DFT results

Crystal; System; Method; Remark; Lowest-energy charge state throughout the 4H-SiC gap [e]
substitutional nitrogen on the carbon site in the vicinity of the polar-face 4H-SiC/SiO2 interface; SiO2 on silicon-face (0001) 4H-SiC, site in the SiC 3.9 Å away from interface 1, with 4 nearest-neighbour Si; r²SCAN; "one site in one model; shallow levels aren't counted"; 1